DFT results

1. tetragonal intermetallic V5Mn4Ru [P4/mmm]: r2SCAN bulk modulus 106 GPa
2. tetragonal InAlP2 (indium aluminum phosphide) [P-4m2]: PBEsol, with the gap widened to HSE06's electronic permittivity with the gap widened to HSE06's 8.3, static permittivity with the gap widened to HSE06's 10.9
3. hexagonal caesium dithionate [P63mc]: G0W0 with the Bethe-Salpeter equation (from r2SCAN) calculated optical gap by G0W0 and the Bethe-Salpeter equation 7.11 eV, energy of the lowest direct exciton by G0W0 and the Bethe-Salpeter equation 7.11 eV, calculated binding energy of the exciton that the optical gap counts 1.58 eV
4. rocksalt magnesium selenide [Fm-3m]: derived from AMSET without the carriers' screening of phonons (r2SCAN's bands fitted to HSE06's, with spin-orbit coupling), and from the phonons' Boltzmann equation (r2SCAN+rVV10) peak figure of merit with holes at 600 K for the lattice scaled from 300 K 0.091
5. orthorhombic silicon monoselenide [Cmc21], temperature: 750: r2SCAN+rVV10 lattice thermal conductivity along c at 750 K by the Boltzmann equation in r2SCAN 4.65 W/(m K)
6. orthorhombic YFe5B2 (yttrium iron boride) [Immm]: r2SCAN volume 11.8 Å³/atom
7. NiMnSc2O6 [P21/c]: r2SCAN+U (remark: without scattering by spins) lattice thermal conductivity along a at 300 K by the Boltzmann equation in r2SCAN+U 4.97 W/(m K), lattice thermal conductivity along b at 300 K by the Boltzmann equation in r2SCAN+U 5.40 W/(m K), lattice thermal conductivity along c at 300 K by the Boltzmann equation in r2SCAN+U 4.64 W/(m K), lattice thermal conductivity in its best direction at 300 K by the Boltzmann equation in r2SCAN+U 5.40 W/(m K), mean lattice thermal conductivity with one isotope of each element at 300 K by the Boltzmann equation in r2SCAN+U 4.94 W/(m K)
8. orthorhombic Cu2NiTeO6 [Ibca]: r2SCAN+U volume 10.9 Å³/atom
9. MgFeGe [P4/nmm]: revTPSS formation energy -0.22 eV/atom
10. orthorhombic intermetallic ThPd [Pnma]: r2SCAN magnetic moment 0.00 μB/atom
11. orthorhombic K2Cu2Te5 (potassium copper telluride) [Cmcm]: r2SCAN+rVV10 magnetic moment 0.00 μB/atom
12. rhombohedral Nb2Cr2C3 (niobium chromium carbide) [R-3m], NSP calculation: r2SCAN volume 10.8 Å³/atom
13. hexagonal ZrRuSi (zirconium ruthenium silicide) [P-62m]: r2SCAN root-mean-square Fermi velocity 4.91 10⁵ m/s, plasma frequency along a 2.12 eV, plasma frequency along b 2.12 eV, plasma frequency along c 6.36 eV
14. rhombohedral intermetallic Ba2PdCu [R3m]: r2SCAN+rVV10 magnetic moment 0.00 μB/atom
15. tetragonal Y2SiS [I41/amd]: r2SCAN free path beyond which half of the heat is carried at 300 K by the Boltzmann equation in r2SCAN 54.6 nm, share of the heat-carrying phonons' scattering that is by four-phonon collisions at 300 K by the Boltzmann equation in r2SCAN 5.5 %
16. rhombohedral Cu2CdSn3S8 (copper cadmium tin sulfide) [R-3m], NSP calculation: r2SCAN volume 21.9 Å³/atom
17. monoclinic (C2SF7)(AsF6) [P21/c]: HSE06+D3 volume 14.1 Å³/atom
18. monoclinic Sc8As4S3 [C2/m]: anisotropic Eliashberg theory in r2SCAN superconducting temperature by anisotropic Eliashberg theory in r2SCAN 0.0 K
19. monoclinic AgCdInS3 (silver cadmium indium sulfide) [Cm]: HSE06 volume 25.1 Å³/atom
20. orthorhombic intermetallic TaCuAl(101) surface [Amm2]: r2SCAN surface energy 2.52 J/m2
21. rhombohedral CdSbP [R3m]: rev-vdW-DF2 density 6.24 g/cm³, energy above competing phases 200 meV/atom, states at Fermi level 0.42 per eV per atom
22. monoclinic Zr6P2N [C2/m]: r2SCAN, from the optical spectrum plasma energy of the free electrons 2.92 eV
23. monoclinic Na3GaS3 (sodium gallium sulfide) [P21/c]: r2SCAN (remark: without LO-TO splitting) highest zone-center phonon 395 cm-1
24. tetragonal Mg3ZnSe4 (magnesium zinc selenide) [I-42m]: r2SCAN density 3.71 g/cm³, energy above competing phases 14 meV/atom, cohesive energy 3.39 eV/atom
25. orthorhombic Ca3Pd2As3 (calcium palladium arsenide) [Cmcm], NSP calculation: r2SCAN formation energy -1.10 eV/atom
26. Y2Pt [Pnma]: r2SCAN volume 25.2 Å³/atom
27. tetragonal Li2HgGeO4 [I-42m]: strained cells' stresses (r2SCAN+rVV10) longitudinal modulus, as AMSET was given it 130 GPa
28. monoclinic Cu2Al2TeS3 [C2]: strained cells' levels (r2SCAN, without spin-orbit coupling) holes' deformation potential 0.8 eV
29. Nb7B4C4 [Immm]: r2SCAN magnetic moment 0.00 μB/atom
30. CuMg2GaSe4 [I-42m]: r2SCAN density 4.31 g/cm³, energy above competing phases 30 meV/atom, cohesive energy 3.53 eV/atom
31. orthorhombic Sb4S3 [Pnma]: r2SCAN magnetic moment 0.00 μB/atom
32. hexagonal intermetallic NiRh3 [P63/mmc]: r2SCAN volume 13.2 Å³/atom